Simulation summary

When Ru(0001) on Ca-ended CaZrO3(010) (orthorhombic perovskite structure) is calculated with r2SCAN+rVV10, the equilibrium interface separation d$_{eq}$ is 2.31 angstrom.
When CuAu (101)/LaOCl (001) is calculated with r2SCAN+rVV10, the equilibrium interface separation d$_{eq}$ is 2.88 angstrom.
When Pt (111)/KCl (001) is calculated with r2SCAN+rVV10, the equilibrium interface separation d$_{eq}$ is 2.67 angstrom.
We ran r2SCAN+rVV10 on Cd (0001)/Si-terminated La$_2$SiO$_5$ (010) and found that its equilibrium interface separation d$_{eq}$ is 2.33 angstrom.
We ran r2SCAN+rVV10 on TiN (001)/YAlO$_3$ (100) and found that its equilibrium interface separation d$_{eq}$ is 2.05 angstrom.
When Ni (111)/BaWO$_4$ (001) is calculated with r2SCAN+rVV10, the equilibrium interface separation d$_{eq}$ is 2.13 angstrom.
When Pb (001)/HfSiO$_4$ (100) is calculated with r2SCAN+rVV10, the equilibrium interface separation d$_{eq}$ is 2.53 angstrom.
We ran r2SCAN+rVV10 on Cr (110)/SrO-terminated SrTiO$_3$ (001) and found that its equilibrium interface separation d$_{eq}$ is 2.34 angstrom.
We ran r2SCAN+rVV10 on Cu (001)/polar orthorhombic hafnia-type ZrO$_2$ (100) and found that its equilibrium interface separation d$_{eq}$ is 1.71 angstrom.
We ran r2SCAN+rVV10 on Au(001) on PbF2(111) (fluorite structure) and found that its equilibrium interface separation d$_{eq}$ is 2.44 angstrom.
When Nb(110) on LiYF4(101) (scheelite structure) is calculated with r2SCAN+rVV10, the equilibrium interface separation d$_{eq}$ is 1.78 angstrom.
We ran r2SCAN+rVV10 on Pt(111) on LiTaO3(11−20) (lithium niobate structure) and found that its equilibrium interface separation d$_{eq}$ is 1.96 angstrom.
When Cu$_3$Au (111)/TeO$_2$ (100) is calculated with r2SCAN+rVV10, the equilibrium interface separation d$_{eq}$ is 2.06 angstrom.
We ran r2SCAN+rVV10 on Al (111)/NaF (001) and found that its equilibrium interface separation d$_{eq}$ is 2.39 angstrom.
When Rh (111)/Y$_2$O$_3$ (110) is calculated with r2SCAN+rVV10, the equilibrium interface separation d$_{eq}$ is 2.32 angstrom.
We ran r2SCAN+rVV10 on Mo (110)/SrHfO$_3$ (001) and found that its equilibrium interface separation d$_{eq}$ is 1.45 angstrom.
When Zn (0001)/LiNbO$_3$ (11$\bar{2}$0) is calculated with r2SCAN+rVV10, the equilibrium interface separation d$_{eq}$ is 2.40 angstrom.
When Pt(111) on Sr-ended SrZrO3(101) (orthorhombic perovskite structure) is calculated with r2SCAN+rVV10, the equilibrium interface separation d$_{eq}$ is 2.47 angstrom.
We ran r2SCAN+rVV10 on Ag (111)/tetragonal zirconia-type HfO$_2$ (001) and found that its equilibrium interface separation d$_{eq}$ is 2.41 angstrom.
When Pb (111)/Ti-terminated CaTiO$_3$ (010) is calculated with r2SCAN+rVV10, the equilibrium interface separation d$_{eq}$ is 2.69 angstrom.
When W (110)/YOF (0001) is calculated with r2SCAN+rVV10, the equilibrium interface separation d$_{eq}$ is 2.25 angstrom.
When Ni(111) on Zr-ended SrZrO3(101) (orthorhombic perovskite structure) is calculated with r2SCAN+rVV10, the equilibrium interface separation d$_{eq}$ is 2.09 angstrom.
We ran r2SCAN+rVV10 on Rh (111)/anatase-type TiO$_2$ (101) and found that its equilibrium interface separation d$_{eq}$ is 1.87 angstrom.
When Ir (001)/polar orthorhombic hafnia-type ZrO$_2$ (110) is calculated with r2SCAN+rVV10, the equilibrium interface separation d$_{eq}$ is 2.06 angstrom.